Rb2CuV2O4(PO4)2 (P21/c, #14) by r2SCAN => NV (300 K) 4.3e+20 cm⁻³, splitting between the top valence band and the next same-spin band 0.00 eV, absolute energy difference between the majority- and minority-spin VBMs 0.34 eV
Zr4Pd3Pt intermetallic (Pm, #6) by r2SCAN => electronic density of states N(EF) with SO coupling 0.69 per eV per atom